orthorhombic MgZn4S4O (Imm2, orthorhombic) was studied in GGA-PBEsol, where its average volume per atom equals 18 Å³/atom. orthorhombic ZrIn2N3 (Immm, orthorhombic) was studied in GGA-PBE, where its density equals 7.425 g/cm^3, its average nearest-neighbour interatomic distance equals 2.315 angstrom, its cell parameter a equals 3.362 angstrom, its unit-cell edge length b equals 4.700 angstrom, its cell parameter along the c axis equals 10.27 angstrom and its mean nearest-neighbour (NN) distance of zirconium for a coordination number of 6 equals 2.300 angstrom. Sc(Ta)^{0} in hexagonal ScTaC2 (P63/mmc, hexagonal) (32-atom supercell, referenced to the pure elements) was studied in GGA-PBEsol, where its energy of formation equals 1.2 eV. Within r2SCAN meta-GGA, MoReS2Te2 (Imm2) (remark: doubtful: the average over energy may be far from the value at the Fermi level itself, and can even change the other way) is found to have a mean density of states in a window of roughly ±0.4 eV centred on EF of 0.382 states/eV per atom. The (100) surface of Cd5S2Se2Te (Imm2) (8.6 Å film) was studied in rev-vdW-DF2 (remark: doubtful: it includes the strain energy of another functional's geometry), where its surface formation energy equals 0.4 J m-2. Within GGA-PBE, B(C) (site 2 of 3) in rhombohedral Hf2Ti2C3N (R3m, rhombohedral) (B doping level: 8.33%) is found to have a mean density of states in a window of roughly ±0.4 eV centred on EF of 0.194 states/eV per atom. C(i)^{0} in tetragonal Nb3Sb (P42/mmc, tetragonal) ((001)-oriented, in-plane biaxial strain of -2.4%, supercell size 32 atoms) was studied in DFT-LDA, where its maximum host-atom displacement Δr_max equals 0.328 angstrom. V(Hf)^{0} in trigonal Hf2CN (P-3m1, trigonal) (36-atom supercell, referenced to the pure elements) was studied in r2SCAN meta-GGA, where its energy of formation equals 6.1 eV.